transition-state theory with Eckart tunneling on ωB97M-V//ωB97X-D3(BJ) predicts that SiH2I2 + SiCl2 → SiH2ISiCl2I (insertion, gas phase) (remark: this method missed its lab check on rates; may be far slower at low pressure) has a log10 of the reaction probability per collision (100 °C, high-pressure limit) of -11.4, a log10 of the reaction probability per collision (200 °C, high-pressure limit) of -10.2, a log10 of the reaction probability per collision (300 °C, high-pressure limit) of -9.4 and a log10 of the reaction probability per collision (400 °C, high-pressure limit) of -8.8.